Simulation summary

According to MACE-MPA-0 (machine-learned potential), tetragonal Ta3Ru2Ti [No. 123] has an elastic stiffness c44 of 75.56 GPa and a Voigt-Reuss-Hill Poisson ratio ν_VRH of 0.366.